{"compound": "B out-diffusion at Al-terminated Al3Ta(110)", "system": "B areal density 1.4 nm⁻², from the energetically preferred site 2.15–5 Å below the surface to that in the top 2.15 Å", "method": "BEEF-vdW on rescaled rev-vdW-DF2 geometries", "remark": "not checked against measurements", "overall barrier (without zero-point energy) [eV]": 2.20}
{"compound": "hydrogen-terminated Ge(111) surface", "system": "reaction SiH3(g) + H* → SiH4(g) (abstraction by a radical) at a surface Ge atom, lateral cell area of 1.25 nm²", "method": "RPBE//r2SCAN+rVV10", "remark": "r2SCAN+rVV10 missed its lab check on barriers; its electronic state is in doubt; no saddle was found; the barrier from the intact adsorbed state is unknown", "overall barrier (largest rise from any state to a later one, desorption included) [eV]": 0.00}
{"compound": "α-cristobalite SiO2(101) with 4.9 single silanols per nm²", "system": "etch step (*O)3SnF + HF(g) + H2O(g) → (*O)2SnF2···*OH + H2O(g) (HF adding across the Sn-O back bond, with H2O as the proton's relay; Sn in place of the reacting Si atom), 1.63 nm² cell", "method": "RPBE//r2SCAN+rVV10", "remark": "r2SCAN+rVV10 missed its lab check on barriers; no saddle was found; the barrier from the intact adsorbed state is unknown", "overall barrier (largest rise from any state to a later one, desorption included) [eV]": 0.39}
{"compound": "outward diffusion of H at the Al-terminated Al3Ti(110) surface", "system": "1.4 H atoms/nm², from its most stable site 2.15 to 4.3 Å deep to that up to 2.15 Å deep", "method": "r2SCAN+rVV10 on rescaled rev-vdW-DF2 geometries", "remark": "not checked against measurements", "overall barrier (without zero-point energy) [eV]": 0.25}
{"compound": "O diffusion toward the bulk at the Rh(100) surface", "system": "10.4 oxygen adatoms per square nanometer (6 per cell), all left on the surface but the most weakly bound, which moves from its best surface site to its best buried site no deeper than 2.15 Å", "method": "rev-vdW-DF2", "remark": "not checked against measurements; the layer reconstructs the surface, and other reconstructions may be lower", "overall barrier (without zero-point energy) [eV]": 1.07, "zero-point correction to the barrier [eV]": 0, "rate prefactor (300 °C) [s⁻¹]": 4.9e+12}
{"compound": "Si(100)-(2×1):F with one F on each dimer atom", "system": "etch step (*Si)2(*SiF)Si• + ClF3(g) → (*Si)2(*SiF)SiF + ClF2(g) (the dangling bond taking F from ClF3), A = 1.18 nm² per surface cell", "method": "rev-vdW-DF2//r2SCAN+rVV10", "remark": "r2SCAN+rVV10 missed its lab check on barriers; a structure isn't fully relaxed; its electronic state is in doubt; no saddle was found; other bonds change too; semilocal DFT tends to lower or remove radicals' barriers", "overall barrier (largest rise from any state to a later one, desorption included) [eV]": 1.93}
{"compound": "monoclinic HfO2(-111) with hydroxyl coverages of 2.3 OH/nm² (terminal) and 2.3 OH/nm² (bridging)", "system": "reaction O-H* + Hf(NEtMe)4 → O-Hf(NEtMe)3* + HNEtMe (first ligand exchange), lateral cell area of 1.31 nm²", "method": "rev-vdW-DF2//r2SCAN+rVV10", "remark": "r2SCAN+rVV10 missed its lab check on barriers; a lower path may exist; includes a rearrangement after desorption", "overall barrier (largest rise from any state to a later one, desorption included) [eV]": 0.17}
{"compound": "N diffusion toward the bulk at the Cu(111) surface", "system": "N areal density 2.0 nm⁻², from the energetically preferred site in the top 2.15 Å to that 2.15–4.3 Å below the surface", "method": "BEEF-vdW on rescaled rev-vdW-DF2 geometries", "overall barrier (without zero-point energy) [eV]": 1.53}